compound, space group, case, functional, result
BiNi₂BP₂O₁₀, P2₁/m, (130) facet, r2SCAN+U, surface energy γ 0.8 J m-2
MnPd₂, Pnma, -, DFT-r2SCAN, mass density 9.98 g/cm3; formation energy with respect to competing phases -14 meV per atom; cohesive energy 4.26 eV/atom; electronic DOS g(E_F) 0.20 per eV per atom